Computed values

- CsCaYCl6 in P312, no. 149: r2SCAN+rVV10 hole effective mass in the ab plane 8.3 m_e, m_h* along c 8.7 m_e